When a single Ni adatom at a B step (with a triangular microfacet) of Ir(111) is calculated with transition-state theory on PBEsol with r2SCAN+rVV10's prefactor (remark: the same calculation in r2SCAN+rVV10 missed its lab check on barriers), the k_terrace per path for hopping (T = 25 °C) is 2.5e+08 s⁻¹, the k_terrace per path for hopping (T = 100 °C) is 1.6e+09 s⁻¹, the k_terrace per path for hopping (T = 250 °C) is 1.4e+10 s⁻¹ and the k_terrace per path for hopping (T = 400 °C) is 4.6e+10 s⁻¹.